Computed values

[r²SCAN] In3Ga2N5 in I-4m2, Al substituting for Ga, 1 in 10: unit cell dimension a = 3.375 Å, length of lattice vector c = 24.13 Å, average distance from the dopant site to its 4 nearest neighbors = 1.927 Å, volume change per atom = -0.344 %
[r²SCAN] chalcopyrite cadmium germanium diarsenide in I-42d, point defect Ag_Cd, 1 out of 10: unit cell dimension a = 5.978 Å, length of lattice vector c = 11.25 Å, average distance from the dopant site to its 4 nearest neighbors = 2.565 Å, volume change per atom = -0.526 %
[r²SCAN] Ti2MnIr2NiAl2 in P-4m2, Ru substituting for Ir (site 1 of 2), 1 in 8: unit cell dimension a = 4.218 Å, length of lattice vector c = 6.002 Å, average distance from the dopant site to its 8 nearest neighbors = 2.553 Å, volume change per atom = -0.165 %
[r²SCAN] Ti₃C₂Si in P6₃/mmc, point defect B_C, 1 out of 16: unit cell dimension a = 3.075 Å, length of lattice vector c = 17.69 Å, average distance from the dopant site to its 6 nearest neighbors = 2.177 Å, volume change per atom = 0.590 %
[HSE06] OsK₂O₂Cl₄ in I4/mmm, point defect Te_Cl, 1 out of 16: unit cell dimension a = 7.178 Å, length of lattice vector c = 9.189 Å, average distance from the impurity site to its closest neighbour = 2.556 Å, volume change per atom = 5.146 %
[r²SCAN] Rh₄ScLa₂Ge₃ in C222, point defect As_Ge (5-fold site), 1 out of 9: unit cell dimension a = 5.911 Å, lattice parameter b = 5.911 Å, length of lattice vector c = 10.92 Å, average distance from the dopant site to its 5 nearest neighbors = 2.487 Å, volume change per atom = -0.156 %
[r²SCAN] NbRuSr₂O₆ in Fm-3m, point defect Fe_Ru, 1 out of 4: unit cell dimension a = 7.962 Å, average distance from the dopant site to its 6 nearest neighbors = 1.998 Å, volume change per atom = -0.129 %
[r²SCAN] Al₄GaAs₂Sb₃ in Cm, point defect P_Sb (next to 4 Al), 1 out of 18: unit cell dimension a = 21.88 Å, lattice parameter b = 4.206 Å, length of lattice vector c = 5.925 Å, average distance from the dopant site to its 4 nearest neighbors = 2.424 Å, volume change per atom = -1.214 %
[HSE06+D3] selenious anhydride in P2₁2₁2₁, point defect P_O (1-fold site), 1 out of 16: unit cell dimension a = 4.317 Å, lattice parameter b = 5.315 Å, length of lattice vector c = 8.441 Å, average distance from the impurity site to its closest neighbour = 2.287 Å, volume change per atom = 6.516 %
[GGA-PBEsol] Eu₂H₃Br in P-3m1: unit cell dimension a = 3.966 Å, length of lattice vector c = 6.886 Å
[r²SCAN] Co2ZnGe in P4/mmm: unit cell dimension a = 2.845 Å, length of lattice vector c = 5.674 Å, crystal density = 9.253 g/cm^3, ⟨d_NN⟩ = 2.437 Å, shortest interatomic distance = 2.412 Å
[GGA-PBEsol] Al₄Ba in I4/mmm, -1.5% biaxial strain in the (001) plane: unit cell dimension a = 4.442 Å, length of lattice vector c = 11.37 Å; vs lab value: unstrained Al4Ba (Al4Ba type, I4/mmm): a = 4.566 Å
[r²SCAN] Ba4AsSe2 in Cmcm: unit cell dimension a = 4.645 Å, lattice parameter b = 15.32 Å, length of lattice vector c = 15.45 Å
[r²SCAN] SnTi₃ in Pm-3m, point defect Nb_Sn, 1 out of 8: unit cell dimension a = 4.150 Å, average distance from the dopant site to its 12 nearest neighbors = 2.876 Å, volume change per atom = -0.354 %
[r²SCAN] Rh₅Ge₇ in I4mm: unit cell dimension a = 8.004 Å, length of lattice vector c = 6.067 Å
[r²SCAN] Sr2CN2F2 in P-3m1, O substituting for F, 1 in 8: unit cell dimension a = 4.033 Å, length of lattice vector c = 8.434 Å, average distance from the dopant site to its 10 nearest neighbors = 2.813 Å, volume change per atom = 0.997 %
[r²SCAN] SnIn₂ZnAs₄ in I-42m, point defect Ge_As, 1 out of 16: unit cell dimension a = 5.964 Å, length of lattice vector c = 12.10 Å, average distance from the dopant site to its 4 nearest neighbors = 2.580 Å, volume change per atom = 0.023 %
[r²SCAN] GaVHfN in P-3m1: unit cell dimension a = 3.100 Å, length of lattice vector c = 13.04 Å
[HSE06] PtCa₂O₄ in Cmmm, point defect S_O (4-fold site), 1 out of 16: unit cell dimension a = 6.718 Å, lattice parameter b = 9.471 Å, length of lattice vector c = 3.234 Å, average distance from the dopant site to its 2 nearest neighbors = 2.332 Å, volume change per atom = 2.337 %
[r²SCAN] Zn₂BaO₃ in Immm, point defect In_Zn, 10% In doping: unit cell dimension a = 3.547 Å, lattice parameter b = 4.340 Å, length of lattice vector c = 10.67 Å, average distance from the dopant site to its 5 nearest neighbors = 2.156 Å, volume change per atom = 3.128 %
[r²SCAN] CuIn2AsS2 in I-4m2, Cl substituting for S, 1 in 10: unit cell dimension a = 4.154 Å, length of lattice vector c = 16.81 Å, average distance from the dopant site to its 4 nearest neighbors = 2.850 Å, volume change per atom = 2.609 %
[r²SCAN] wolframite-type gallium orthotantalate, point defect Ni_Ga, 12.5% Ni doping: unit cell dimension a = 4.589 Å, lattice parameter b = 5.575 Å, length of lattice vector c = 4.973 Å, average distance from the dopant site to its 6 nearest neighbors = 1.996 Å, volume change per atom = 0.021 %
[r²SCAN] Y4PdGa12 in Im-3m: unit cell dimension a = 8.580 Å
[r²SCAN] Rh₂SrSiAs in I4mm: unit cell dimension a = 4.137 Å, length of lattice vector c = 10.79 Å, crystal density = 7.134 g/cm^3, ⟨d_NN⟩ = 2.559 Å, shortest interatomic distance = 2.360 Å